Calculated properties

bare Mo(110), methanesulfonic acid adsorbed, 1.12 nm² cell
functional: r²SCAN+rVV10
remark: a lower, reacted state exists
shortest distance from the molecule's O to the surface's Mo: 2.32 Å
elongation of the molecule's most stretched O-H bond on adsorption: 7 %
net Bader charge of the adsorbed molecule: -0.18 e

polar orthorhombic (Pca21) ZrO2 with Sn on 3.12% of the cation sites and uncompensated vacancies on 1.56% of the O sites, stress-free, one quasi-random Zr31SnO63 cell, single domain, axis 1 the long one and 3 along the polarization as counted from fluorite
functional: PBEsol
remark: not checked against measurements
piezoelectric constant e33: -1.41 C/m²
piezoelectric constant e31: -1.58 C/m²
piezoelectric constant e32: -1.91 C/m²
piezoelectric constant e15: -0.28 C/m²
piezoelectric constant e24: 0.77 C/m²

amorphous SiO$_{2}$ with a surface OH density of 4.1 nm⁻², etch step (*O)SiF3 + PF3(g) → *OPF2 + SiF4(g) (PF3 breaking the last Si-O back bond; once the site has reacted with 2 HF), initial d(Si-F) = 1.56, 1.57, 1.57 Å and d(Si-O) = 1.60 Å at the reacting Si, 1.60 Å bond broken, cell area 1.45 nm²
functional: HSE06-D3(BJ)//r²SCAN+rVV10
remark: one patch of a glass that a learned potential made; one site of one small amorphous model; the surface is metastable, as it has a lower form
lowest unoccupied level of the slab (after the step, with any gaseous product gone, relative to vacuum): -1.79 eV

amorphous InGaZnO$_{4}$ quenched at 3 K/ps, O atom (bonded to 1 In and 2 Ga at 1.84 to 2.24 Å), non-defective cell, melt-quench realization 3
functional: LAK on r²SCAN geometries
remark: such values missed their lab check; a learned potential made the glass
quadrupole coupling C_Q of ¹⁷O: 3.80 MHz

hydrogen-passivated silicon (110) surface outside the reaction site, reaction AsH3(g) → AsH2* + H* (dissociative adsorption) at two bonded surface atoms (bare Ge and bare Ge), surface supercell of 1.25 nm²
functional: transition-state theory on rev-vdW-DF2//r²SCAN+rVV10
remark: r2SCAN+rVV10 missed its lab check on barriers
log10 of the rate constant of crossing the barrier in s⁻¹ (from the adsorbed state, 800 °C): 9.9
log10 of the rate constant of crossing the barrier in s⁻¹ (from the adsorbed state, 1000 °C): 10.4

gaseous Sn(SH), name: (sulfanyl)tin
functional: ωB97M-V//ωB97X-D3(BJ)
change in the cation's energy on relaxing from the neutral's geometry: -0.03 eV
change in the anion's energy on relaxing from the neutral's geometry: -0.14 eV

pre-reaction complex of the gas-phase protolysis TiCl$_{4}$ + H$_{2}$O$_{2}$ → Ti(OOH)Cl$_{3}$ + HCl, singlet spin state
functional: PBE0-D3(BJ)//ωB97X-D3(BJ)
remark: not checked against measurements
enthalpy at 298 K relative to the separated reactants: -31.7 kJ/mol

step with initial state CH* and final state C* + H* on Ru (0001)
functional: optB88-vdW//rev-vdW-DF2
remark: not checked against measurements
reaction energy (each species adsorbed separately): 0.11 eV